[M05-2X] Ca2Ga2O5 (Ima2), P substituting for Ga (6-fold site), 1 in 8: calculated widest gap near the Fermi level = 5.611 eV, calculated gap between filled and empty levels = 5.611 eV
[HSE06] In5AsSb4 (I-4), (100) surface, 20.3 Å film: calculated band gap = 0.91 eV
[HSE06] A15 Ta3Au, Pt_Ta, substitution level 1/24: substitution energy = -1.08 eV
[r²SCAN] tetragonal Au1 Cu6 Pt1 (P4/mmm), Ni_Pt, substitution level 1/4: lattice constant a = 3.693 Å, lattice constant c = 7.385 Å, mean distance from the doped site to its 12 nearest neighbours = 2.547 Å, change in volume per atom = -1.207 %
[r²SCAN] trigonal Cu1 Rh3 Ti2 (P-3m1), (10-10) facet, t_film = 11.1 Å: density of states within about 0.2 eV of the Fermi level = 0.590 states/eV per atom
[HSE06] rock salt InAs, Sb_In, substitution level 1/27 (remark: doubtful: it includes the strain energy of another functional's geometry): substitution energy = 0.20 eV
[PBEsol] hexagonal B6 Hf1 Sc2 (P6/mmm): bulk modulus = 221 GPa
[RS-DDH] cubic As1 Rh1 Zr1 (F-43m), neutral Zr_Rh, periodic cell with 24 atoms (remark: doubtful: the moment doesn't fit the electron count, so bands are partly filled on this k-mesh): calculated gap between filled and empty levels = 0.000 eV, net spin moment of the cell = 2.5 μB, largest spin moment on one atom = 0.588 μB